Simulation summary

rock-salt NaF in Fm-3m by HSE06 hybrid DFT → calculated minimum direct band gap 8.500 eV; vs experiment: band gap = 11.5 eV (approximate)
Nb-W-Mo compound NbWMo2 in Fm-3m by r2SCAN meta-GGA → θD from the mean sound velocity 411.2 K
sodium mercury oxide Na2HgO2 in I4/mmm by PBE+D3 (remark: doubtful) → orientationally averaged effective hole mass (harmonic average) 1.907 m0
rocksalt CaSe in Fm-3m by PBE+D3(BJ) → calculated energy band gap 2.00 eV; vs experiment: band gap = 3.85 eV (NaCl structure, 2 K, indirect, X-Gamma)